r2SCAN+U and HSE06 gives NiFeV4O12 in C2, #5 an elastic tensor component C46 of 6.1 GPa.
DFT-r2SCAN predicts that BaSrPdF6 in Aea2, #41 has an elastic tensor component C11 of 83.8 GPa, an elastic tensor component C12 of 52.5 GPa, an elastic tensor component C13 of 52.8 GPa, an elastic tensor component C22 of 83.4 GPa, an elastic tensor component C23 of 52.9 GPa and an elastic tensor component C33 of 113 GPa.
DFT-r2SCAN gives ABW-type RbAlSiO4 an elastic tensor component C11 of 57.2 GPa, an elastic tensor component C12 of 29.4 GPa, an elastic tensor component C13 of 40.3 GPa, an elastic tensor component C22 of 95.8 GPa, an elastic tensor component C23 of 21.4 GPa and an elastic tensor component C33 of 118 GPa.
DFT-r2SCAN predicts that AgZnGaS3 in Cm, #8 has an elastic tensor component C44 of 32.4 GPa, an elastic tensor component C55 of 27.4 GPa, an elastic tensor component C66 of 17.4 GPa, an elastic tensor component C15 of 0.2 GPa, an elastic tensor component C25 of -7.0 GPa and an elastic tensor component C35 of 11.7 GPa.
DFT-r2SCAN gives zinc metagermanate in Amm2, #38 an elastic tensor component C44 of 17.7 GPa, an elastic tensor component C55 of 39.5 GPa and an elastic tensor component C66 of 32.1 GPa.
r2SCAN+U and HSE06 predicts that Co2VO3(PO4) in Cm, #8 has an elastic tensor component C46 of -4.6 GPa.
r2SCAN+rVV10 and r2SCAN gives GeP2S6 in R3, #146 an elastic tensor component C15 of 2.1 GPa.
r2SCAN+rVV10 and r2SCAN gives InGaS3 in Cmc2_1, #36 an elastic tensor component C11 of 118 GPa, an elastic tensor component C12 of 21.3 GPa, an elastic tensor component C13 of 31.5 GPa, an elastic tensor component C22 of 40.5 GPa, an elastic tensor component C23 of 12.3 GPa and an elastic tensor component C33 of 128 GPa.
DFT-r2SCAN gives TeSe3O9 in Cc, #9 an elastic tensor component C11 of 45.1 GPa, an elastic tensor component C12 of 6.0 GPa, an elastic tensor component C13 of 21.5 GPa, an elastic tensor component C22 of 34.0 GPa, an elastic tensor component C23 of 11.8 GPa and an elastic tensor component C33 of 55.6 GPa.
DFT-r2SCAN predicts that Ag4(SO4)Te in P2_13, #198 has an elastic tensor component C11 of 67.3 GPa, an elastic tensor component C12 of 32.0 GPa and an elastic tensor component C44 of 14.9 GPa.
DFT-r2SCAN gives Cu2CdSiTeS3 in Cm, #8 an elastic tensor component C11 of 124 GPa, an elastic tensor component C12 of 40.2 GPa, an elastic tensor component C13 of 56.7 GPa, an elastic tensor component C22 of 115 GPa, an elastic tensor component C23 of 62.5 GPa and an elastic tensor component C33 of 88.9 GPa.
DFT-r2SCAN gives AlPO4 in P21 an elastic tensor component C46 of 2.2 GPa.
DFT-r2SCAN gives LaGaOS2 in Pca21 an elastic tensor component C44 of 36.2 GPa, an elastic tensor component C55 of 37.1 GPa and an elastic tensor component C66 of 35.3 GPa.
DFT-r2SCAN gives CdBeSe2 in Pmc2_1, #26 an elastic tensor component C44 of 25.8 GPa, an elastic tensor component C55 of 22.9 GPa and an elastic tensor component C66 of 22.0 GPa.
r2SCAN+rVV10 and r2SCAN gives BiSbTe3 in R3m, #160 an elastic tensor component C11 of 73.0 GPa, an elastic tensor component C12 of 19.2 GPa, an elastic tensor component C13 of 18.6 GPa, an elastic tensor component C33 of 32.5 GPa, an elastic tensor component C44 of 19.5 GPa and an elastic tensor component C14 of -10.2 GPa.
DFT-r2SCAN gives Cu6ZrWS8 in F-43m, #216 an elastic tensor component C11 of 98.8 GPa, an elastic tensor component C12 of 14.7 GPa and an elastic tensor component C44 of 19.9 GPa.